Calculated properties

GaAs, at p = 1.5 GPa by PBEsol → orientation-averaged phonon thermal conductivity at 300 K 40.46 W m-1 K-1, mean κ_lat of the monoisotopic crystal at T = 300 K 41.37 W m-1 K-1 [experimental value: GaAs (F-43m) at ambient pressure: thermal conductivity = 0.46 W/(cm K) (high resistivity)]